{"formula": "trigonal Na2UF6", "sg": "P-3, #147", "xc": "GGA-PBEsol", "maximum spin magnetic moment on a single atom [Bohr magnetons]": 1.650}
{"formula": "Ni2SiO4", "sg": "Fd-3m", "case": "Pd substituting for Ni, 1 in 8", "xc": "HSE06", "maximum spin magnetic moment on a single atom [Bohr magnetons]": 1.727}
{"formula": "eulytine (bismuth orthosilicate)", "case": "point defect Re_Bi, 1 in 8", "xc": "HSE06", "remark": "doubtful: the result may have an error that comes from the set-up or the analysis", "maximum spin magnetic moment on a single atom [Bohr magnetons]": 1.217}
{"formula": "tetragonal Fe4Pd4Ni", "sg": "I4/mmm, #139", "case": "(001) facet, 7.2 Å film", "xc": "HISS", "maximum spin magnetic moment on a single atom [Bohr magnetons]": 3.476}
{"formula": "FrRuF6", "sg": "R-3m", "case": "(11-20) surface, 12.2 Å film", "xc": "GGA-PBEsol", "maximum spin magnetic moment on a single atom [Bohr magnetons]": 1.720}
{"formula": "monoclinic manganese gallium oxide", "sg": "C2/m, #12", "case": "(110) facet, 5.7 Å film", "xc": "r²SCAN", "remark": "not the ground state", "maximum spin magnetic moment on a single atom [Bohr magnetons]": 4.219}
{"formula": "orthorhombic plutonium(III) bromide", "sg": "Cmcm, #63", "xc": "optPBE-vdW", "maximum spin magnetic moment on a single atom [Bohr magnetons]": 5.051}
{"formula": "tetragonal europium hydride chloride", "sg": "P4/nmm, #129", "xc": "B3PW91", "maximum spin magnetic moment on a single atom [Bohr magnetons]": 6.703}
{"formula": "Sr2CuP2O8", "sg": "C2/m", "xc": "optB88-vdW", "remark": "not the ground state", "maximum spin magnetic moment on a single atom [Bohr magnetons]": 0.126}
{"formula": "tetragonal WCo2Pt", "sg": "I-4m2, #119", "case": "(100) facet, 3.7 Å film", "xc": "LDA", "remark": "doubtful: the result may owe much to the strain of another method's geometry", "maximum spin magnetic moment on a single atom [Bohr magnetons]": 1.546}
{"formula": "hexagonal Sr3BSbO3", "sg": "P63/mmc, #194", "case": "point defect Ge_Sb, 1 in 6", "xc": "r²SCAN", "remark": "doubtful", "maximum spin magnetic moment on a single atom [Bohr magnetons]": 0.519}
{"formula": "orthorhombic LuH2O2Cl", "sg": "Pnma, #62", "case": "point defect N_O (site 1 of 2), 1 in 16", "xc": "HSE06", "remark": "doubtful: the result may have an error that comes from the set-up or the analysis", "maximum spin magnetic moment on a single atom [Bohr magnetons]": 0.270}